CsTa3Te3 in P21/m / r2SCAN+rVV10 / D_calc: 8.18 g cm⁻³ / E_compound − E_competing phases: 16 meV per atom / atomization energy per atom: 5.32 eV per atom / N(E_F): 0.50 per eV per atom
triclinic Li2WO4 (dilithium tungstate) in P-1 / DFT-r2SCAN / D_calc: 5.03 g cm⁻³ / E_compound − E_competing phases: 25 meV per atom / atomization energy per atom: 5.61 eV per atom
MgNiP in Pnma / DFT-r2SCAN / D_calc: 4.70 g cm⁻³ / atomization energy per atom: 3.90 eV per atom / N(E_F): 0.425 per eV per atom
rhombohedral Ca2CdO4Sr in R-3m / DFT-r2SCAN / D_calc: 4.98 g cm⁻³ / E_compound − E_competing phases: 25 meV per atom / atomization energy per atom: 4.95 eV per atom
Pt12Ge5 in I4/m / DFT-r2SCAN / D_calc: 16.94 g cm⁻³ / E_compound − E_competing phases: 58 meV per atom / atomization energy per atom: 5.47 eV per atom / N(E_F): 0.35 per eV per atom
Cu4Sn3Sb in P3m1 / r2SCAN+rVV10 / D_calc: 8.08 g cm⁻³ / atomization energy per atom: 3.68 eV per atom / N(E_F): 0.352 per eV per atom
monoclinic Al12MnVW4Zn6 in Pm / r2SCAN+rVV10 / D_calc: 7.49 g cm⁻³ / atomization energy per atom: 4.19 eV per atom / N(E_F): 0.195 per eV per atom
trigonal HgNTi2 in P-3m1 / DFT-r2SCAN / D_calc: 8.96 g cm⁻³ / E_compound − E_competing phases: 56 meV per atom / atomization energy per atom: 4.74 eV per atom / N(E_F): 0.50 per eV per atom